Calculated properties

H3 I1 O1 (R3m, No. 160) was studied in HSE06+D3 (remark: without LO-TO splitting), where its ω_max(Γ) equals 3062 cm⁻¹. Ge2STe (R3m) (at 6 GPa) was studied in rVV10 (remark: without LO-TO splitting), where its ω_max(Γ) equals 216 cm⁻¹. Within r2SCAN+D4, Al5 As1 N2 P2 (Imm2, No. 44) (remark: without LO-TO splitting) is found to have an ω_max(Γ) of 608 cm⁻¹. SAt (P-1) (on the lattice of SeAt) was studied in rVV10 (remark: without LO-TO splitting), where its ω_max(Γ) equals 397 cm⁻¹. V2Al intermetallic (Cmcm, No. 63) (under biaxial strain of +3% in the (010) plane, other dimensions fixed) was studied in HSE06 hybrid DFT (remark: without LO-TO splitting), where its ω_max(Γ) equals 355 cm⁻¹. Within r2SCAN meta-GGA, CuPt-ordered In2AsSb (remark: without LO-TO splitting) is found to have an ω_max(Γ) of 204 cm⁻¹. Ga7 N4 P2 Sb1 (R3m, No. 160) was studied in MACE-MPA-0 (machine-learned potential) (remark: without LO-TO splitting), where its ω_max(Γ) equals 570 cm⁻¹. the niobium carbide Nb2C (P-3m1, No. 164) (-1.2% [0001] uniaxial strain) was studied in r2SCAN meta-GGA (remark: without LO-TO splitting), where its ω_max(Γ) equals 616 cm⁻¹. the cobalt silicide Co3Si (P63/mmc, No. 194) (+1.2% [0001] uniaxial strain) was studied in PET-MAD-S 1.6 (machine-learned potential) (remark: without LO-TO splitting), where its ω_max(Γ) equals 370 cm⁻¹. HfNi2Si2 (I4/mmm) (at 10 GPa) was studied in HSEsol (remark: without LO-TO splitting), where its ω_max(Γ) equals 557 cm⁻¹. Within rVV10, Hf2 S3 Te1 (P3m1, No. 156) (remark: without LO-TO splitting) is found to have an ω_max(Γ) of 307 cm⁻¹. Within r2SCAN meta-GGA, the yttrium silicide YSi2 (P6/mmm, No. 191) (remark: without LO-TO splitting) is found to have an ω_max(Γ) of 409 cm⁻¹. Within DFT (PBEsol), Ga2Se3 (I41md) (+1.2% biaxial strain in the (001) plane) (remark: without LO-TO splitting) is found to have an ω_max(Γ) of 297 cm⁻¹. Within HISS, the radium sulfide RaS2 (C2/c, No. 15) ((001)-plane biaxial strain: +0.8%) (remark: without LO-TO splitting) is found to have an ω_max(Γ) of 517 cm⁻¹. the scandium silver oxide ScAgO2 (P63/mmc, No. 194) (P = 4 GPa) was studied in r2SCAN meta-GGA (remark: without LO-TO splitting), where its ω_max(Γ) equals 696 cm⁻¹. Within r2SCAN meta-GGA, Cd3 Mg1 S2 Se2 (R-3m, No. 166) (remark: without LO-TO splitting) is found to have an ω_max(Γ) of 296 cm⁻¹. Within MACE-MPA-0 (machine-learned potential), Co2Pt8ZnCd (I4/mmm) (at 5 GPa) (remark: without LO-TO splitting) is found to have an ω_max(Γ) of 220 cm⁻¹. Cd4 S2 Se1 Te1 (R3m, No. 160) was studied in r2SCAN meta-GGA (remark: without LO-TO splitting), where its ω_max(Γ) equals 287 cm⁻¹. Within DFT (PBEsol), Sn5S2Te3 (Cm) (+2% biaxial strain in the (001) plane) (remark: without LO-TO splitting) is found to have an ω_max(Γ) of 207 cm⁻¹. Zr3V2Zn intermetallic (P4/mmm, No. 123) (in the Zr3Ti2Zn lattice) was studied in HSE06 hybrid DFT (remark: without LO-TO splitting), where its ω_max(Γ) equals 250 cm⁻¹. Al4NiZn3 intermetallic (P4/mmm, No. 123) was studied in DFT (PBEsol) (remark: without LO-TO splitting), where its ω_max(Γ) equals 284 cm⁻¹. the strontium silver gold oxide Sr2AgAuO4 (C2/m, No. 12) was studied in MACE-MPA-0 (machine-learned potential) (remark: without LO-TO splitting), where its ω_max(Γ) equals 505 cm⁻¹. Within r2SCAN meta-GGA, TiRu5 intermetallic (Cmmm, No. 65) (remark: without LO-TO splitting) is found to have an ω_max(Γ) of 249 cm⁻¹. Hg7 S3 Te4 (Imm2, No. 44) was studied in MACE-MPA-0 (machine-learned potential) (remark: without LO-TO splitting), where its ω_max(Γ) equals 232 cm⁻¹.